Simulation summary

monoclinic Br<sub>8</sub>Pa<sub>2</sub>Se (C2/m) by r2SCAN + SOC => energy separation of the spin-split valence bands 0.00 meV, linear spin-splitting coefficient for holes 0.00 eV Å, conduction-band spin splitting Δ<sub>c</sub> 0.00 meV, CB spin-splitting coefficient α 0.00 eV Å
monoclinic C<sub>12</sub>H<sub>9</sub>MnO<sub>3</sub>S (P2<sub>1</sub>/m) by r2SCAN + SOC => energy separation of the spin-split valence bands 0.00 meV, linear spin-splitting coefficient for holes 0.00 eV Å, conduction-band spin splitting Δ<sub>c</sub> 0.00 meV, CB spin-splitting coefficient α 0.00 eV Å
trigonal S<sub>14</sub>Si<sub>2</sub>Y<sub>6</sub>Zn (P3) by r2SCAN + SOC => energy separation of the spin-split valence bands 29 meV, conduction-band spin splitting Δ<sub>c</sub> 0.00 meV
triclinic C<sub>5</sub>H<sub>6</sub>Cl<sub>2</sub>GaN (P-1) by r2SCAN + SOC => energy separation of the spin-split valence bands 0.00 meV, linear spin-splitting coefficient for holes 0.00 eV Å, conduction-band spin splitting Δ<sub>c</sub> 0.00 meV, CB spin-splitting coefficient α 0.00 eV Å
monoclinic F<sub>5</sub>HNa<sub>6</sub> (C2/m) by r2SCAN + SOC => energy separation of the spin-split valence bands 0.00 meV, linear spin-splitting coefficient for holes 0.00 eV Å, conduction-band spin splitting Δ<sub>c</sub> 0.00 meV, CB spin-splitting coefficient α 0.00 eV Å
monoclinic AsCa<sub>6</sub>Cl<sub>3</sub>P<sub>2</sub> (C2/m) by r2SCAN + SOC => energy separation of the spin-split valence bands 0.00 meV, linear spin-splitting coefficient for holes 0.00 eV Å, conduction-band spin splitting Δ<sub>c</sub> 0.00 meV, CB spin-splitting coefficient α 0.00 eV Å
rhombohedral B<sub>6</sub>Ba<sub>7</sub>O<sub>18</sub>Ti (R-3) by r2SCAN + SOC => energy separation of the spin-split valence bands 0.00 meV, linear spin-splitting coefficient for holes 0.00 eV Å, conduction-band spin splitting Δ<sub>c</sub> 0.00 meV, CB spin-splitting coefficient α 0.00 eV Å
rhombohedral C<sub>6</sub>H<sub>14</sub>Cl<sub>6</sub>N<sub>2</sub>Pt (R-3m) by r2SCAN + SOC => energy separation of the spin-split valence bands 0.00 meV, linear spin-splitting coefficient for holes 0.00 eV Å, conduction-band spin splitting Δ<sub>c</sub> 0.00 meV, CB spin-splitting coefficient α 0.00 eV Å
Mg3Sn(CO3)4 (R32) by r2SCAN + SOC => energy separation of the spin-split valence bands 1 meV, conduction-band spin splitting Δ<sub>c</sub> 290 meV
trigonal AcAgMo<sub>2</sub>O<sub>8</sub> (P-3m1) by r2SCAN + SOC => energy separation of the spin-split valence bands 0.00 meV, linear spin-splitting coefficient for holes 0.00 eV Å, conduction-band spin splitting Δ<sub>c</sub> 0.00 meV, CB spin-splitting coefficient α 0.00 eV Å
rhombohedral AuSbSe<sub>2</sub> (R-3m) by r2SCAN + SOC => energy separation of the spin-split valence bands 0.00 meV, linear spin-splitting coefficient for holes 0.00 eV Å, conduction-band spin splitting Δ<sub>c</sub> 0.00 meV, CB spin-splitting coefficient α 0.00 eV Å
trigonal NaO<sub>6</sub>TeV (P-31c) by r2SCAN + SOC => energy separation of the spin-split valence bands 0.00 meV, linear spin-splitting coefficient for holes 0.00 eV Å, conduction-band spin splitting Δ<sub>c</sub> 0.00 meV, CB spin-splitting coefficient α 0.00 eV Å
Rb2Li2CeSe4 (C2/m) by r2SCAN + SOC => energy separation of the spin-split valence bands 0.00 meV, linear spin-splitting coefficient for holes 0.00 eV Å, conduction-band spin splitting Δ<sub>c</sub> 0.00 meV, CB spin-splitting coefficient α 0.00 eV Å
tetragonal InO<sub>4</sub>V (I4<sub>1</sub>/amd) by r2SCAN + SOC => energy separation of the spin-split valence bands 0.00 meV, linear spin-splitting coefficient for holes 0.00 eV Å, conduction-band spin splitting Δ<sub>c</sub> 0.00 meV, CB spin-splitting coefficient α 0.00 eV Å
triclinic AuMgO<sub>2</sub> (P-1) by r2SCAN + SOC => energy separation of the spin-split valence bands 0.00 meV, linear spin-splitting coefficient for holes 0.00 eV Å, conduction-band spin splitting Δ<sub>c</sub> 0.00 meV, CB spin-splitting coefficient α 0.00 eV Å
monoclinic C<sub>12</sub>H<sub>8</sub>N<sub>2</sub>O<sub>7</sub>S (Cc) by r2SCAN + SOC => energy separation of the spin-split valence bands 0.00 meV, conduction-band spin splitting Δ<sub>c</sub> 0.00 meV